dissociative electron ionisation of an isolated SiHBr2I molecule into SiHBr2⁺, atomic iodine and 2 outgoing electrons by ωB97M-V//ωB97X-D3(BJ) (remark: not checked against measurements) => thermochemical threshold at 0 K 10.59 eV
reaction cyclo[CCCHCHCHCH]* → CHCHCHCHCC* on Si-terminated tetragonal WSi2(112) by rev-vdW-DF2 (remark: the surface itself rearranges) => transition-state C–C bond length for the bond being broken 2.20 Å, magnitude of the imaginary vibrational wavenumber at the saddle point, slab kept rigid 293 1/cm, Bader charge on the adsorbate in the transition state (net) -2.53 e, ZPE(TS) − ZPE(reactant state) -0.12 eV
SiH3N(CH3)2 on Ni/Si-terminated NiSi(111) with 2.6 preadsorbed Si atoms per nm², surface cell area 1.16 nm² by rev-vdW-DF2 (remark: this method missed its lab check on clean surfaces; an adsorbed state may be short-lived; it may split as it lands) => adsorption energy penalty vs. the clean surface (positive = weaker binding) 0.32 eV
a-InGaZnO4 obtained at a quenching rate of 3 K ps⁻¹, Ga atom (bonded to 4 O; 3.76 Å from the defect) at an O vacancy (charge 0; the missing O was bonded to 2 In, 1 Ga and 1 Zn; nearest metals Zn at 1.5 Å, In at 1.9 Å, Ga at 2.1 Å, In at 3.0 Å and Ga at 3.6 Å) by r2SCAN meta-GGA (remark: such values missed their lab check; a learned potential made the glass; includes a lasting rearrangement of the glass; the sign means little, as η is near 1) => ⁷¹Ga NMR quadrupolar coupling parameter C_Q -12.1 MHz, η_Q 0.94
Be2Hf (space group P6/mmm) by r2SCAN meta-GGA (remark: not checked against measurements; the lattice has imaginary phonons at 295 K in one or more functionals) => open Fermi surface sheets as a percentage of total Fermi surface area 85 %, closed hole pocket share of the Fermi surface area 15 %
Si2ON2 (space group Cmc21), interstitial Ta by DD-RSH-CAM (remark: a lower state may be missing; a charge may not be stable; the carriers may be the host's own; this method missed its lab check) => lowest stable charge state q -5 e
Al2O3/GaN(0001), N atom (bonded to 1 Al at 1.83 Å and 3 Ga at 1.93 to 1.96 Å; 1.1 Å into the GaN from the interface at the N face (000-1) of GaN) in a stack by PBEsol ΔSCF on HSE06 geometries (remark: atoms' shifts narrowly missed their lab check; one small model of the interface; the glass has partly ordered) => N 1s binding energy shift relative to the average inside the GaN layer -0.05 eV, initial-state N 1s binding-energy shift with respect to the average line position in the GaN interior -0.34 eV, screening contribution to the N 1s binding energy shift relative to the average in the GaN interior 0.29 eV
alpha-gallia (space group R-3c), hydrogen atom occupying an oxygen lattice site, direction-averaged, defect charge +1, carrier-phonon scattering not included by HSE06 (partly with r²SCAN force constants) + T-matrix and Boltzmann transport (remark: the same calculation in r2SCAN missed its lab check on dopants that give free carriers; the defect's scattering is probably a little low) => lattice thermal conductivity at 300 K for a defect concentration of 1 × 10¹⁷ cm⁻³ 14.7 W m⁻¹ K⁻¹, κ_lat(300 K) at a defect concentration of 1×10¹⁸ cm⁻³ 14.7 W m⁻¹ K⁻¹, κ_L at 300 K with 1 × 10¹⁹ defects/cm³ 14.6 W m⁻¹ K⁻¹, lattice thermal conductivity κ_L (300 K, 1e20 defects/cm³) 13.7 W m⁻¹ K⁻¹, lattice thermal conductivity (LTC) with 1 × 10^21 defects/cm^3 at T = 300 K 9.86 W m⁻¹ K⁻¹